Simulation summary

## GeH₃(NCCCC) (T = 150 °C)
PBE-D3 results
saddle energy on oxide: -0.02 eV
reaction energy on oxide: -0.34 eV
log10 of the selectivity for oxide: 8.04
log10 of the slower surface's coated share: -7.55

## half-Heusler LuPtBi
r²SCAN+rVV10 results
magnetic moment: 0.00 μB per atom

## monoclinic Li₃InCl₆
r²SCAN+rVV10 results
volume: 20.5 Å³ per atom

## GaN: GaN with 1 Al and 2 H added, and 1 Ga removed, in charge state +2, structure d421bd
PBEsol results
energy from the start: -0.12 eV

## Rh3 Sn3 Th2 Zr1 (space group #38)
PBEsol results
formation energy: -0.85 eV per atom

## Cu1 La1 (space group #221)
PBE results
calculated band gap: 0.00 eV

## C1 Li1 Nb2 S2 (space group #164), (0001) surface plane
r2SCAN results
surface energy: 0.66 J/m²

## Si: silicon with 1 C and 1 Si added, in charge state +2, structure a906b6
PBEsol results
energy from the start: -0.37 eV

## Ga1 Rh1 Sr1 (space group #198)
r²SCAN+rVV10 results
formation energy: -0.57 eV per atom

## Cu1 O2 Pb1 Tl1 (space group #11)
r²SCAN+rVV10 results
magnetic moment: 0.00 μB per atom

## B3 Ba3 In1 O9 (space group #148)
NEVPT2 results
energy of Cr³⁺'s ⁴T2 band: 2.00 eV
energy of Cr³⁺'s ⁴T1(F) band: 3.00 eV

## CsLa3Sb2Te2 (space group P63/mmc)
r²SCAN+rVV10 results
volume: 38.7 Å³ per atom

## SrCeN2 (space group R-3m)
r²SCAN+rVV10 results
density: 6.25 g/cm³
energy above competing phases: -119 meV/atom
cohesive energy: 5.43 eV/atom

## HF with trifluoroacetic acid, 240 °C, 5000 Pa
B3LYP-D3(BJ) results
remark: the pressure is the additive's, beside 1,000 Pa of HF
helper's saddle energy on nitride: -0.45 eV
helper's saddle energy on oxide: 0.26 eV

## Tb₅Al₄C₆H₂ (space group #160)
r2SCAN results
remark: 4f moments left out
magnetic moment: 0.00 μB per atom

## Hf2Re (space group I4/mmm)
PBE results
magnetic moment: 0.00 μB per atom